Calculated properties

BaHfBi2 in R-3m, +2% biaxial strain in the (0001) plane, other dimensions held | MS-PBEl | calculated band gap: 0.00 eV
Cu2GaAlSe4 in I-4, +3.6% shear strain between [110] and [001] | AM05 | calculated band gap: 0.52 eV [expt.: unstrained CuAl0.5Ga0.5Se2 (alloy): band gap = 2.21 eV (single crystal, 10 K, from A exciton series, wavelength-modulated reflectivity)]